{"formula": "Sr2ZrTiO6", "sg": "P4mm", "xc": "DFT-PBE", "remark": "doubtful", "avg. NN distance r_NN [Å]": 2.085, "average distance from Sr to its 4 nearest neighbors [Å]": 2.672}
{"formula": "Nb3WSi8", "sg": "Immm", "case": "(010)-oriented surface, slab thickness = 12.2 Å", "xc": "DFT-PBE", "avg. NN distance r_NN [Å]": 2.580, "height difference between the highest and lowest nuclei in the film [Å]": 10.52, "minimum interatomic distance [Å]": 2.524}
{"formula": "VSnO4", "sg": "Cmmm", "case": "(100) surface, 9.7 Å film", "xc": "DFT-PBEsol", "avg. NN distance r_NN [Å]": 1.907, "height difference between the highest and lowest nuclei in the film [Å]": 9.257, "minimum interatomic distance [Å]": 1.781}
{"formula": "WC", "sg": "P63/mmc", "case": "(10-10)-oriented surface, slab thickness = 7.6 Å", "xc": "DFT-PBE", "avg. NN distance r_NN [Å]": 2.152, "height difference between the highest and lowest nuclei in the film [Å]": 6.290, "minimum interatomic distance [Å]": 2.111}
{"formula": "Sr2HfSnO6", "sg": "I4/m", "case": "(100)-oriented surface, slab thickness = 8.7 Å", "xc": "DFT-PBE", "avg. NN distance r_NN [Å]": 2.126, "height difference between the highest and lowest nuclei in the film [Å]": 7.884, "minimum interatomic distance [Å]": 1.947}
{"formula": "PtAl4", "sg": "I4/m", "case": "(110) surface, 4.4 Å film", "xc": "DFT-PBEsol", "avg. NN distance r_NN [Å]": 2.611, "height difference between the highest and lowest nuclei in the film [Å]": 3.196, "minimum interatomic distance [Å]": 2.608}
{"formula": "Na2CdSnS4", "sg": "I-42m", "case": "(001)-oriented surface, slab thickness = 9.9 Å", "xc": "DFT-PBEsol", "avg. NN distance r_NN [Å]": 2.567, "height difference between the highest and lowest nuclei in the film [Å]": 9.354, "minimum interatomic distance [Å]": 2.392}
{"formula": "Au4Ag", "sg": "C2/m", "case": "(001)-oriented surface, slab thickness = 6.1 Å", "xc": "DFT-PBEsol", "avg. NN distance r_NN [Å]": 2.796, "height difference between the highest and lowest nuclei in the film [Å]": 4.672, "minimum interatomic distance [Å]": 2.794}